Computed values

a-InGaZnO4 cooled at a rate of 270 × 10¹² K/s, interstitial H (charge -1; with two electrons trapped on metals) / r²SCAN (remark: not checked against measurements; a learned potential made the glass; without the cell's charged background, about 0.2 eV higher per unit of positive charge; with the core hole its sign may differ; some sites may ionize in a larger cell; some sites aren't minima in HSE06; most sites include a lasting rearrangement of the glass; most sites are probably less stable than at charge +1) / initial-state O 1s BE shift (avg. over non-OH O within 4 Å of the defect vs. same atoms without it, avg. of 32 sites) -0.05 eV / initial-state O 1s binding energy shift (averaged over non-hydroxyl O within 4 Å of the defect, relative to the same atoms in the defect-free structure, minimum of 32 sites) -0.31 eV / O 1s core-level shift ΔEB in the initial-state approximation, averaged over O within 4 Å of the defect excluding hydroxyl groups and referenced to those atoms without the defect (highest value among 32 sites) 0.21 eV